Simulation summary

Within r2SCAN+D3(BJ)-ATM, Ba3O9SrTa2 in P-3m1 is found to have a heat of formation of -3.31 eV atom⁻¹.
Within HSE12+SOC, AlB2-type zirconium boride in P6/mmm (+2.25% shear deformation between [11-20] and [1-100]) (remark: without LO-TO splitting) is found to have a maximum zone-center phonon frequency (no LO-TO splitting) of 842 cm^-1.
Within PBEsol, BaP2Pd2Y in P-3m1 is found to have an electron-phonon resistivity at 300 K of 21.5 μΩ·cm.
BY in Cmcm was studied in LDA, where its cell volume per atom equals 17.3 Å3/atom.